| Formula | Space group | Theory | Bulk modulus B [GPa] |
|---|---|---|---|
| Ba3Ag4Cd4 | Immm | r2SCAN | 37 |